Calculated properties

As measured, MgO (rocksalt, Fm-3m) has an electron affinity of 0.85 eV (300 K).
Task: estimate the r2SCAN meta-GGA result for the (001) facet of B1 MgO (8.4 Å film).
Answer: EA 1.2 eV

Experimentally, SiO2 (amorphous) has an electron affinity of 0.9 eV (298 K).
Task: estimate the HSE06@PBE result for the (100) facet of rutile-type SiO2 (10.5 Å film).
Answer: EA 3.3 eV

Q: What does GGA-PBE give for the (100) facet of Ga2AlAsSb2 in Imm2 (8.6 Å film)?
A: The EA is 4.2 eV.

Q: What does GGA-PBEsol give for the (001) surface of Ba2TiO4 in I4/mmm (6.7 Å film)?
A: The EA is 1.5 eV.